First-principles data

1. bare W(100) surface, one impact of a neutral 15 eV He atom, incident along the normal, on a line that passes 0.90 Å from W at the top and 1.31 Å from W 1.5 Å below the top, slab at 0 K, at the moment of the greatest force on the projectile: r2SCAN (remark: not checked against measurements; one trajectory, not a mean) relative potential energy (reference: substrate at rest, projectile far from the surface) 8.92 eV
2. bare Pt(111) surface, one impact of a neutral 14.3 eV Xe atom, incident angle 45° (0° = normal), undeflected path 0.88 Å from one Pt and 1.29 Å from a second, both in the topmost layer, sample at 0 K, frame with the highest force on the projectile: PBEsol on r2SCAN geometries (remark: not checked against measurements; one trajectory, not a mean) relative potential energy (reference: substrate at rest, projectile far from the surface) 6.21 eV
3. (100)-oriented Si slab with a 2×1 reconstruction and every dimer atom singly terminated by Br, one impact of a neutral 25 eV H atom, incident along the normal, aimed at a point 0.1 Å from the highest Si atom, on a line that passes 0.77 Å from Br 2.1 Å above the top and 0.10 Å from Si at the top, slab at 0 K, at the moment of the greatest force on the projectile: r2SCAN+rVV10 on r2SCAN geometries (remark: not checked against measurements; one trajectory, not a mean) relative potential energy (reference: substrate at rest, projectile far from the surface) 16.83 eV